compound	symmetry	theory	real part ε_1 of the complex permittivity for 633 nm light	optical dielectric constant (imaginary part, 633 nm)
Ca5Y3Se8	R-3m	r2SCAN+rVV10	1.4	0.98
La2Pd3AuGe4	P-4m2	r²SCAN	-1.1	12
YbNiGe2	Immm	r²SCAN	-0.01	17
Pt5Au3	Cmmm	r²SCAN	-16	20
Au7In2SnSb2	C2/m	r²SCAN	-18	23
CaLa2Zn4Si4	Immm	r²SCAN	9.9	21
ScRh2Sb	I4/mmm	r²SCAN	5.9	20
TmAuIn	P-62m	r²SCAN	-1.7	20
NbVRu	P4/nmm	r²SCAN	12	30
PtBe	Pm-3m	r²SCAN	-3.6	15
Sc6SbP3S2	C2/m	r²SCAN	6.4	7.6
TiPd6Al5	Immm	r²SCAN	-9.2	16
Ba2RhCu	P63/mmc	r2SCAN+rVV10	2.3	11
BaCa2Zn	I4/mmm	r²SCAN	-9.7	7.3
Hf3NbGa2	Cmmm	r²SCAN	5.1	22
Hf2ZrCu	P4/mmm	r²SCAN	-4.2	23
TaPt4Zn3	P4/mmm	r²SCAN	-7.3	18
LaNi8P2	C2/m	r²SCAN	-5.4	20
Ti2Ni-type Hf2Rh	-	r²SCAN	2.7	19
YbCuBi	P63/mmc	r²SCAN	23	27
Mg3Ga2Al2	Immm	r²SCAN	-28	28
La3CuZn2	P4/mmm	r²SCAN	-4.2	21
Ba2IrAu3Sn4	P-4m2	r²SCAN	-7.9	12
Sc2TiZnC	P4/mmm	r²SCAN	6.5	16